DFT results

gaseous SnMe3(OAc)⁺, doublet, cation of: (acetato)trimethyltin by ωB97X-D3(BJ) -> smallest angle between Sn–C and Sn–O bonds at the same Sn atom 80 °, largest carbon–tin–oxygen bond angle 141 °, O–Sn–O valence angle 61 °